Calculated properties

rhombohedral Sr4IrO6 (space group R-3c), P-on-O substitution (P_O), 1/24 substitution by PBEsol (remark: doubtful) => substitutional energy 4.31 eV
orthorhombic Ag2HgGeS2Te2 (space group Fmm2), Br-on-Te substitution (Br_Te), 1/8 substitution by MACE-MPA-0 (machine-learned potential) => substitutional energy -0.51 eV